DFT results

DFT-PBE gives a (0001)-oriented film of Co (about 14 Å thick, with Pd for the outermost Co) a work function of 4.99 eV.

DFT-r2SCAN predicts that neutral antisite Ti on the Te sublattice in a sheet of STeTi (under +1% of biaxial strain in its plane, 36-atom cell) (remark: doubtful) has a work function of 5.11 eV.